Simulation summary

| formula | case | method | remark | average ICOHP per intact Si–Si back bond before the surface is modified, for a lifted surface Si that goes on to bind 1 added Cl [eV] | mean ICOHP of the surviving back bonds to silicon after modification, for a lifted surface silicon atom bonded to 1 of the added chlorine atoms [eV] |
|---|---|---|---|---|---|
| Cl-saturated Si(111) (one Cl bonded to each top Si atom) after 1.7 Cl per nm² has been adsorbed | in-plane supercell area: 1.15 nm2 | r²SCAN+rVV10 | a rebuilt layer, which a real surface needn't reach; from a provisional projection | -5.52 | -5.15 |